DFT results

PbSnCs<sub>2</sub>I<sub>6</sub> in Pmn2<sub>1</sub>
functional: revPBE
remark: doubtful: it includes the strain energy of another functional's geometry
energy relative to the composition-weighted average of CsPbI<sub>3</sub> and CsSnI<sub>3</sub> in their Pnma forms: 0.116 meV per atom